rVV10 run on ordered MoS₀.₅Te₁.₅ [C2/m] finished: formation enthalpy = -0.35 eV/atom
EAM (force field) run on Au₃Ag₇ [C2/m] finished: V/N = 16.8 Å³ per atom
r2SCAN+D3(BJ)-ATM run on Pt₃Sn₂ [Cmcm], Hᵢ⁰, supercell size: 30 atoms finished: mean density of states in a window of roughly ±0.4 eV centred on E_F = 0.342 states/eV per atom
DFT (PBEsol) run on Cs₂YbCl₄ [I4/mmm], (100) face, 10.6 Å thick film finished: E_surf = 0.18 J m⁻²